With PBE0-D3(BJ)/SMD//B3LYP-D4, we obtain for Ga-N bond breaking by H2O in the water-solvated Ga(OH)2(H2O)-NHGa(OH)2(H2O) cluster model of GaN (3 further explicit waters, in pure water, hydrolysis) (remark: this method missed its lab check; the change with temperature is unreliable; the metal has fewer neighbors than in many solids, so may react far more easily than its film; the metal may hold too few waters; ωB97M-V's barriers on metals are below measured ones; forms with a further bridge, which can be much lower, were left out) a log10 of the pseudo-first-order Eyring rate constant per bond in s⁻¹ at 80 °C in pure water of 2.9 and a log10 of the pseudo-first-order Eyring rate constant per bond in s⁻¹ at 160 °C in pure water of 4.1.

Calculations on HCl-induced Ti–O bond scission in Ti(OH)3-OSi(OH)3 (a cluster representing titanium silicate) in water (3 further explicit waters, etchant at 1 mol/L, its parts already together, a path on which the metal first binds the new group) with LC-ωPBE-D3(BJ)/SMD//B3LYP-D4 (remark: this method missed its lab check; the change with temperature is unreliable; the metal has fewer neighbors than in many solids, so may react far more easily than its film; the metal may hold too few waters; ωB97M-V's barriers on metals are below measured ones; forms with a further bridge, which can be much lower, were left out) yield a common logarithm of the transition-state theory (TST) rate per bond per second with 1 molar pre-associated etchant at 80 °C of 6.4.

Calculations on the wet-etch step in which aqueous HF2⁻ breaks the Al-N bond of the AlN cluster model Al(OH)2(H2O)-NHAl(OH)2(H2O) (3 further explicit waters, etchant at 1 mol/L, a path on which the metal first binds the new group) with LC-ωPBE-D3(BJ)/SMD//B3LYP-D4 (remark: this method missed its lab check; the change with temperature is unreliable; the metal has fewer neighbors than in many solids, so may react far more easily than its film; the metal may hold too few waters; ωB97M-V's barriers on metals are below measured ones; forms with a further bridge, which can be much lower, were left out) yield a common logarithm of the transition-state theory (TST) rate per bond per second in 1 molar etchant at 80 °C of 6.1.

With ωB97M-V/C-PCM//B3LYP-D4, we obtain for Si-H bond oxidation by H2O2 in water (SiGe cluster model Si(GeH3)F2-H) (3 further explicit waters, etchant at 1 mol/L, multistep oxidation) (remark: this method missed its lab check; the change with temperature is unreliable; probably too high, as this functional overestimates saddles with a long O-O bond) a common logarithm of the transition-state theory (TST) rate per bond per second in 1 molar etchant at 80 °C of -3.9.

With r2SCAN-D4/SMD//B3LYP-D4, we obtain for aqueous-phase Si–O bond scission in the SiO2 cluster model Si(OSiH3)F2-OSiH3 by HO2⁻ without O–O cleavage in the anion (3 further explicit waters, etchant at 1 mol/L, associative path) (remark: this method missed its lab check; the change with temperature is unreliable) a common logarithm of the transition-state theory (TST) rate per bond per second in 1 molar etchant at 80 °C of 4.2.

Calculations on the aqueous cleavage of the Ge-F bond of [GeF5-F]²⁻ by water (3 further explicit waters, in pure water, dissociative path) with PBE0-D3(BJ)/SMD//B3LYP-D4 (remark: this method missed its lab check; the change with temperature is unreliable; continuum solvation is poor at so high a charge) yield a log10 of the pseudo-first-order Eyring rate constant per bond in s⁻¹ at 80 °C in pure water of -1.3 and a log10 of the pseudo-first-order Eyring rate constant per bond in s⁻¹ at 160 °C in pure water of 0.0.

Calculations on the aqueous cleavage of the Si-Cl bond of SiH3-Cl by acid hydrolysis with H3O⁺ (3 further explicit waters, etchant at 1 mol/L, associative path) with r2SCAN-D4/SMD//B3LYP-D4 (remark: this method missed its lab check; the change with temperature is unreliable; probably too high, as the hydronium must stay beside the bond) yield a common logarithm of the transition-state theory (TST) rate per bond per second in 1 molar etchant at 80 °C of 3.2 and a common logarithm of the transition-state theory (TST) rate per bond per second in 1 molar etchant at 160 °C of 3.3.

Calculations on the splitting of GeF3-OSiH3 (model cluster for the oxide of SiGe) at its Ge–O bond with OH⁻ as the etchant in aqueous medium (3 further explicit waters, etchant at 1 mol/L, associative path) with LC-ωPBE-D3(BJ)/SMD//B3LYP-D4 (remark: this method missed its lab check; the change with temperature is unreliable; rough, as its top isn't a saddle) yield a common logarithm of the transition-state theory (TST) rate per bond per second in 1 molar etchant at 80 °C of 5.2.